First-principles data

r2SCAN predicts that TaPt (Pm-3m, no. 221) (in the unit cell of TaCo) has a theoretical band gap of 0.00 eV. As measured, unstrained TaPt (phase not stated) has a band gap of 0 eV (a metal, no gap).